formula, symmetry, case, method, remark, result, observed
SiMe2(NMe2)2 adsorbed on amorphous SiO2 with 4.1 OH per nm², -, "coverage 0.69 per nm², intact", r2SCAN+rVV10, "one small patch, and a learned potential made the glass; the surface is metastable, as it has a lower form", shortest H···N hydrogen-bond distance (surface O-H donor) 1.59 Å; maximum change in Si–N bond length upon adsorption 0.045 Å; maximum change in C–N bond length upon adsorption 0.029 Å; maximum change in Si–C bond length upon adsorption -0.013 Å, -
beta-Si₃N₄, P6₃/m, "substitutional gallium on the silicon site (Ga_Si), -1 charge state, 1 × 10²⁰ defects per cm³, excluding scattering by free carriers, isotropic average", HSE06 (partly with r2SCAN force constants) + T-matrix and Boltzmann transport, the same calculation in r2SCAN missed its lab check on dopants that give free carriers; the defect's scattering is probably a little low; this method makes the pure crystal's conductivity far too high, κ_lat at room temperature with the defect modeled as a pure force-constant perturbation 144 W m⁻¹ K⁻¹, -
bare TiN(100), -, "tetrakis(dimethylamido)hafnium adsorbed, 1.16 nm² cell", r2SCAN+rVV10, -, "shortest adsorbate–surface Hf–N distance (Hf of the adsorbate, N of the surface) 2.29 Å; shortest adsorbate–surface N–Ti distance (N of the adsorbate, Ti of the surface) 2.28 Å; relative lengthening of the molecule's most elongated Hf-N bond upon adsorption 8 %; net QTAIM (Bader) charge of the adsorbed species -0.21 e", -
*AlFI₂ → *AlFI + *I on Al₃Ta(110) (Al-terminated), -, -, harmonic transition-state theory on optB88-vdW//rev-vdW-DF2, the same calculation in rev-vdW-DF2 missed its lab check on barriers, log10 k_fwd (s⁻¹) at 200 °C 7.5; log10 k_fwd (s⁻¹) at 300 °C 8.3; log10 k_fwd (s⁻¹) at 400 °C 9.0; base-10 logarithm of the per-site reverse rate constant in s⁻¹ at 300 °C and unit coverages 12.1; log10 of the reaction probability per incident gas molecule at 300 °C 0.0, -
SiH₂Cl₂* → SiH₂Cl* + Cl* on Si-terminated TiSi(210) (b < c < a), -, -, harmonic transition-state theory on RPBE//rev-vdW-DF2, it probably has a faster way to split, log10 k_fwd (s⁻¹) at 200 °C 12.3; log10 k_fwd (s⁻¹) at 300 °C 12.4; log10 k_fwd (s⁻¹) at 400 °C 12.4; base-10 logarithm of the per-site reverse rate constant in s⁻¹ at 300 °C and unit coverages 8.3; log10 of the reaction probability per incident gas molecule at 300 °C -1.6, -
bare MgO(100), -, surface Mg atom (bonded to 5 O; level with the surface's top heavy atom; one of 16 alike), PBEsol ΔSCF on r2SCAN+rVV10 geometries, -, ΔEB(Mg 2p3/2) relative to the substrate line 0.74 eV, -
diamond cubic Si, Fd-3m, interstitial N, G0W0 from r2SCAN + r2SCAN relaxation energies, a lower state may be missing; not converged with the cell's size; not checked against measurements, (+1/0) thermodynamic transition level above the valence band edge 0.61 eV; acceptor ionization energy (0/-1) 0.90 eV, "Si (Fd-3m): defect level below the conduction band 0.142 eV (for N, donor, implanted at 625 C, possibly interstitial N)"
gaseous SiH2(nBu), -, name: butyldihydridosilicon, CCSD(T)//ωB97X-D3(BJ), -, adiabatic EA 1.28 eV, -